HSE predicts that zinc on the antimony site in a sheet of SbBO3 (1 in every 6 substituted) has a substitution energy of 1.97 eV.